Crystal & Symmetry & System & Functional & Result \\
\hline
RaAs2O6 & P-31m & (10-11) facet, 13.9 Å thin film & DFT-r2SCAN & ionization energy 6.7 eV \\
NbMoCo5Al & Amm2 & - & SevenNet-l3i5 (machine-learned potential) & atomic volume 12 Å³ per atom \\
Ta3Fe & Pm-3n & W_Ta, site fraction 1/24 & optB88-vdW & average DOS within approximately ±0.4 eV of the Fermi level 0.759 states/eV per atom \\
BaGeAsP & I212121 & - & DFT-PBEsol & compression modulus 47 GPa \\